When tin incorporated on the tantalum sublattice in B-ditantalum pentoxide (space group C2/c) is calculated with r2SCAN with HSE06 band edges (remark: such peaks were too low in GaN; this method missed its lab check on levels), the emission peak if radiative (electron capture at charge 0) is 2.32 eV.
We ran one-shot HSE06 on r2SCAN+rVV10 orbitals and geometries on a free-standing (111) film of 5 cation layers cut from monoclinic (P21/c) ZrO2 (with 4 H2O taken up on each face per 49 Å² cell) (remark: not checked against measurements) and found that its energy relative to the bulk monoclinic (P21/c) phase and free H2O at 0 K is -21.7 meV per cation.
We ran RPBE on rescaled r2SCAN geometries (VASP) on substitutional Li on the Ag site at the (111) intrinsic stacking fault in metallic silver (space group Fm-3m) (remark: not checked against measurements) and found that its segregation energy (on the site nearest the fault plane, negative if bound) is -0.004 eV.
We ran transition-state theory on r2SCAN+rVV10 on the reaction O-H* + Hf(NMe2)4 → O-Hf(NMe2)3* + HNMe2 (Hf(NMe2)4 = tetrakis(dimethylamido)hafnium) at a full inhibitor layer of bis(dimethylamino)dimethylsilane (bound by SiMe2(NMe2)2 + 2 H* → SiC4H13N* + C2H7N; 2.0 per nm²), less one molecule per cell, on native oxide of tungsten, modeled as amorphous WO3 with 4.1 OH per nm² (1.46 nm² cell, gas at 10 Pa) (remark: not checked against measurements; from a constrained structure, not a true saddle; one patch of a glass that a learned potential made; the true top may be higher; with estimated vibrations) and found that its log10 of the prefactor of the reaction from the adsorbed state in s⁻¹ (250 °C) is 9.9 and its log10 of the rate constant of the reaction from the adsorbed state in s⁻¹ (250 °C) is 1.5.
When gaseous Ir(C2H4)2⁺ (singlet, cation of: bis(ethylene)iridium) is calculated with ωB97X-D3(BJ) (remark: a ground state's spin is unsure; the ion may have a lower form), the Ir-C distance (center to ligand) is 2.046 Å and the C2H4-Ir-C2H4 angle is 101 degrees.
When the aqueous cleavage of the Si-O bond of Si(NH2)(OH)2-OSiH3 (a cluster model of silicon oxynitride) by water (helped by H3PO4) (3 further explicit waters, etchant at 1 mol/L, associative path) is calculated with ωB97M-V/SMD//B3LYP-D4 (remark: this method missed its lab check; the change with temperature is unreliable; probably overstates the barrier, as another protonated group would leave first), the Gibbs energy barrier at 80 °C (largest rise from the reactants or any minimum reached first, even off the path) is 55.5 kJ/mol, the log10 of the Eyring rate per bond in s⁻¹ (80 °C, 1 mol/L of etchant) is 4.7, the Gibbs energy barrier at 160 °C (largest rise from the reactants or any minimum reached first, even off the path) is 69.6 kJ/mol and the log10 of the Eyring rate per bond in s⁻¹ (160 °C, 1 mol/L of etchant) is 4.6.
When O-vacancy defect near the interface of an amorphous Al2O3 film on amorphous In3GaZn2O8 (5.4 Å into the amorphous In3GaZn2O8 from interface 1, at a site bonded to 3 In + 1 Zn) is calculated with HSE (remark: one site in one model; one charge is only metastable; the glass itself may hold the carrier; a nearby site is lower; a lower state of another sort isn't counted; a charge may be bound only by the small cell; a lower structure may be missing; this method missed its lab check), the transition level above valence band of amorphous In3GaZn2O8 (+2/+1) is 2.45 eV, the transition level below conduction band of amorphous In3GaZn2O8 (+2/+1) is -0.19 eV, the transition level above valence band of amorphous Al2O3 (+2/+1) is 2.32 eV and the transition level below conduction band of amorphous Al2O3 (+2/+1) is 3.12 eV.
When the reaction PCl3 → PCl2* + Cl* (opening one of the surface's Si-O bonds) on dehydrated surface of amorphous SiO2 bearing strained, exposed Si centers and 1.4 free OH groups per square nanometer (1.45 nm² cell, gas at 10 Pa) is calculated with transition-state theory on rev-vdW-DF2//r2SCAN+rVV10 (remark: this method missed its lab check on sticking probabilities; one patch of a glass that a learned potential made; the slab has a lower form), the Arrhenius activation energy of the reaction from the adsorbed state (250 °C) is 0.50 eV, the log10 of the rate constant of the reaction from the adsorbed state in s⁻¹ (250 °C) is 6.6, the log10 of the reverse rate constant in s⁻¹ (250 °C) is -0.2 and the log10 of the forward rate per site in s⁻¹, ignoring the reverse reaction (250 °C) is -1.1.